crystal, space group, system, method, remark, B0 [GPa]
CdCu2Nd2, #71, -, PET-OMat-S (machine-learned potential), -, 60
Ag2MgBaP2O8, #147, -, DFT-PBEsol, -, 98
Ga4RhLaSi2, #123, keeping the LaRhAl4Si2 lattice, DFT-PBEsol, -, 103
CdInSb, #160, -, PET-OMAD-S (machine-learned potential), -, 43
SrCd3Ga2, P6/mmm, on the lattice of SrAg3Ga2, PET-OMat-S (machine-learned potential), -, 77
Nb4W5, C2/m, -, PET-OMat-S (machine-learned potential), -, 233
W2SrSe6, #12, -, PET-MAD-S 1.6 (machine-learned potential), -, 49
In8Cu2AuNi, #139, -, DFT-PBEsol, -, 78
VNbO5, #129, -, PET-OMAD-S (machine-learned potential), -, 84
Sc2Al3P3S3, Pmm2, -, PET-OMat-S (machine-learned potential), -, 40
Cs2CeBr6, P-3m1, -, SG4, -, 8
BiYLa2Te2, #44, -, DFT-PBEsol, -, 61
Ag4Au4Pt, #139, -, EAM (force field), -, 150
SnIn2C, #194, -, DFT-HSE06, -, 75
Al3S4, #215, -, MACE-MPA-0 (machine-learned potential), -, 58
Mg2IrO4, P2/m, -, DFT-PBEsol, doubtful, 136